DFT results

borophosphosilicate glass with three B and two P to 14 Si (modelled as Si28B6P4O75), reaction Si-O + H2O → Si-OH + H-O of one molecule with one Si-O bond, at one 1.61 Å bond picked as typical, with the attacked Si bonded to 4 O, and the leaving O to 2 Si at an angle of 144° to the bond by transition-state theory on r2SCAN+rVV10 (remark: not checked against measurements; the glass is a bond-switching model; other bonds change too; no tunnelling or back reaction) => log10 of the number of reactions per bond per second at 400 °C when equilibrated with the gas at 1 bar -5.0, log10 of the number of reactions per bond per second at 900 °C when equilibrated with the gas at 1 bar -0.8
vitreous La2Si2O7, reaction Si-O + H2O → Si-OH + H-O of one molecule with one Si-O bond, at one 1.62 Å bond picked for a low product, with the attacked Si bonded to 4 O, and the leaving O to 1 Si and 2 La at angles of 100° and 145° to the bond by transition-state theory on r2SCAN+rVV10 (remark: not checked against measurements; a learned potential made the glass; other bonds change too; the search is unsure in glasses with a metal; a higher saddle may lie on the way; no tunnelling or back reaction) => log10 of the number of reactions per bond per second at 400 °C when equilibrated with the gas at 1 bar -0.3, log10 of the number of reactions per bond per second at 900 °C when equilibrated with the gas at 1 bar 1.9
vitreous Si2N2O, reaction Si-N + H2O → Si-OH + H-N of one molecule with one Si-N bond, at one 1.75 Å bond picked as typical, with the attacked Si bonded to 4 N, and the leaving N to 3 Si at angles of 90° and 151° to the bond by transition-state theory on r2SCAN+rVV10 (remark: not checked against measurements; a learned potential made the glass; other bonds change too; may be several orders of magnitude too high; no tunnelling or back reaction) => log10 of the number of reactions per bond per second at 25 °C when equilibrated with the gas at 1 bar -36.5
amorphous silicon oxycarbide with 9% C and no H (modelled as Si42C10O64), reaction Si-C + NH3 → Si-NH2 + H-C of one molecule with one Si-C bond, at one 1.96 Å bond picked for a low product, with the attacked Si bonded to 3 O and 1 C, and the leaving C to 4 Si at angles of 105°, 106° and 127° to the bond by transition-state theory on r2SCAN+rVV10 (remark: not checked against measurements; the glass is a bond-switching model; other bonds change too; the highest of 3 saddles; a higher saddle may lie on the way; no tunnelling or back reaction) => log10 of the number of reactions per bond per second at 400 °C when equilibrated with the gas at 1 bar -8.3, log10 of the number of reactions per bond per second at 900 °C when equilibrated with the gas at 1 bar -2.9
a-Si:H with 10 at.% H (H12Si108 model), reaction Si-H + H2 → Si-H + H2 of one molecule with one Si-H bond, at one 1.5 Å bond picked for a low product, with the attacked Si bonded to 1 H and 3 Si, and the leaving H to 1 Si by transition-state theory on r2SCAN+rVV10 (remark: not checked against measurements; a learned potential made the glass; other bonds change too; some cells of the glass have a lower form; may be several orders of magnitude too high; counted from a lower form of the glass; no tunnelling or back reaction) => log10 of the number of reactions per bond per second at 25 °C when equilibrated with the gas at 1 bar -33.9
vitreous Al2O3, reaction Al-O + NH3 → Al-NH2 + H-O of one molecule with one Al-O bond, at one 1.82 Å bond picked as typical, with the attacked Al bonded to 5 O, and the leaving O to 3 Al at angles of 118° and 132° to the bond by transition-state theory on r2SCAN+rVV10 (remark: not checked against measurements; a learned potential made the glass; other bonds change too; the search is unsure in glasses with a metal; the attacked bond doesn't fully break; no tunnelling or back reaction) => log10 of the number of reactions per bond per second at 400 °C when equilibrated with the gas at 1 bar -14.8, log10 of the number of reactions per bond per second at 900 °C when equilibrated with the gas at 1 bar -6.6
vitreous CaMgSi2O6, reaction Mg-O + H2O → Mg-OH + H-O of one molecule with one Mg-O bond, at one 1.91 Å bond picked as typical, with the attacked Mg bonded to 4 O, and the leaving O to 1 Si, 1 Mg and 1 Ca at angles of 98° and 142° to the bond by transition-state theory on r2SCAN+rVV10 (remark: not checked against measurements; a learned potential made the glass; other bonds change too; may be several orders of magnitude too high; the search is unsure in glasses with a metal; the attacked bond doesn't fully break; no tunnelling or back reaction) => log10 of the number of reactions per bond per second at 25 °C when equilibrated with the gas at 1 bar -14.7
vitreous Al3O3N, reaction Al-O + H2O → Al-OH + H-O of one molecule with one Al-O bond, at one 1.79 Å bond picked as typical, with the attacked Al bonded to 2 O and 2 N, and the leaving O to 3 Al at angles of 89° and 131° to the bond by transition-state theory on r2SCAN+rVV10 (remark: not checked against measurements; a learned potential made the glass; other bonds change too; may be several orders of magnitude too high; the search is unsure in glasses with a metal; rough, as the saddle's unstable mode wasn't resolved; the attacked bond doesn't fully break; no tunnelling or back reaction) => log10 of the number of reactions per bond per second at 25 °C when equilibrated with the gas at 1 bar -25.9
vitreous MgSiO3, reaction Si-O + H2O → Si-OH + H-O of one molecule with one Si-O bond, at one 1.62 Å bond picked as typical, with the attacked Si bonded to 4 O, and the leaving O to 2 Si at an angle of 122° to the bond by transition-state theory on r2SCAN+rVV10 (remark: not checked against measurements; a learned potential made the glass; other bonds change too; may be several orders of magnitude too high; the search is unsure in glasses with a metal; the highest of 2 saddles; rough, as the saddle's unstable mode wasn't resolved; the attacked bond doesn't fully break; no tunnelling or back reaction) => log10 of the number of reactions per bond per second at 25 °C when equilibrated with the gas at 1 bar -15.0
amorphous carbon-doped silicon oxide (SiCOH) with a methyl/Si molar ratio of one third (represented by Si30C10O55H30), reaction Si-O + NH3 → Si-NH2 + H-O of one molecule with one Si-O bond, at one 1.62 Å bond picked for a low transition state, with the attacked Si bonded to 4 O, and the leaving O to 2 Si at an angle of 122° to the bond by transition-state theory on r2SCAN+rVV10 (remark: not checked against measurements; the glass is a bond-switching model; may be several orders of magnitude too high; no tunnelling or back reaction) => log10 of the number of reactions per bond per second at 25 °C when equilibrated with the gas at 1 bar -7.4
vitreous Si3N4, reaction Si-N + NH3 → Si-NH2 + H-N of one molecule with one Si-N bond, at one 1.74 Å bond picked as typical, with the attacked Si bonded to 4 N, and the leaving N to 3 Si at angles of 118° and 124° to the bond by transition-state theory on r2SCAN+rVV10 (remark: not checked against measurements; a learned potential made the glass; other bonds change too; the highest of 2 saddles; the attacked bond doesn't fully break; a higher saddle may lie on the way; no tunnelling or back reaction) => log10 of the number of reactions per bond per second at 400 °C when equilibrated with the gas at 1 bar -19.2, log10 of the number of reactions per bond per second at 900 °C when equilibrated with the gas at 1 bar -9.1
amorphous HfO2, reaction Hf-O + H2O → Hf-OH + H-O of one molecule with one Hf-O bond, at one 2.2 Å bond picked as typical, with the attacked Hf bonded to 6 O, and the leaving O to 4 Hf at angles of 99°, 102° and 105° to the bond by transition-state theory on r2SCAN+rVV10 (remark: not checked against measurements; a learned potential made the glass; other bonds change too; the search is unsure in glasses with a metal; rough, as the saddle's unstable mode wasn't resolved; the attacked bond doesn't fully break; a higher saddle may lie on the way; no tunnelling or back reaction) => log10 of the number of reactions per bond per second at 400 °C when equilibrated with the gas at 1 bar -9.2, log10 of the number of reactions per bond per second at 900 °C when equilibrated with the gas at 1 bar -2.7
Si44N62H26 supercell representing amorphous SiN:H with 20 at% H, reaction Si-N + H2S → Si-SH + H-N of one molecule with one Si-N bond, at one 1.79 Å bond picked for a low transition state, with the attacked Si bonded to 1 H and 3 N, and the leaving N to 1 H and 2 Si at angles of 119° and 126° to the bond by transition-state theory on r2SCAN+rVV10 (remark: not checked against measurements; the glass is a bond-switching model; includes a lasting rearrangement of the glass; no tunnelling or back reaction) => log10 of the number of reactions per bond per second at 400 °C when equilibrated with the gas at 1 bar 1.2, log10 of the number of reactions per bond per second at 900 °C when equilibrated with the gas at 1 bar 2.9
a-SiCN:H with 21 at.% H (modeled as Si46N32C26H28), reaction Si-N + NH3 → Si-NH2 + H-N of one molecule with one Si-N bond, at one 1.73 Å bond picked as typical, with the attacked Si bonded to 1 H, 2 N and 1 C, and the leaving N to 3 Si at angles of 123° and 126° to the bond by transition-state theory on r2SCAN+rVV10 (remark: not checked against measurements; the glass is a bond-switching model; other bonds change too; this glass's gap and easiest reactions may be those of defects; the attacked bond doesn't fully break; no tunnelling or back reaction) => log10 of the number of reactions per bond per second at 400 °C when equilibrated with the gas at 1 bar -16.6, log10 of the number of reactions per bond per second at 900 °C when equilibrated with the gas at 1 bar -7.5
vitreous In2O3, reaction In-O + H2O → In-OH + H-O of one molecule with one In-O bond, at one 2.07 Å bond picked for a low transition state and for a low product, with the attacked In bonded to 5 O, and the leaving O to 3 In at angles of 90° and 143° to the bond by transition-state theory on r2SCAN+rVV10 (remark: not checked against measurements; a learned potential made the glass; other bonds change too; may be several orders of magnitude too high; the search is unsure in glasses with a metal; rough, as the saddle's unstable mode wasn't resolved; the attacked bond doesn't fully break; a higher saddle may lie on the way; no tunnelling or back reaction) => log10 of the number of reactions per bond per second at 25 °C when equilibrated with the gas at 1 bar -0.1
amorphous Ta2O5, reaction Ta-O + H2O → Ta-OH + H-O of one molecule with one Ta-O bond, at one 2.06 Å bond picked for a low transition state, with the attacked Ta bonded to 5 O, and the leaving O to 2 Ta at an angle of 139° to the bond by transition-state theory on r2SCAN+rVV10 (remark: not checked against measurements; a learned potential made the glass; other bonds change too; the search is unsure in glasses with a metal; the attacked bond doesn't fully break; no tunnelling or back reaction) => log10 of the number of reactions per bond per second at 400 °C when equilibrated with the gas at 1 bar 8.1, log10 of the number of reactions per bond per second at 900 °C when equilibrated with the gas at 1 bar 6.8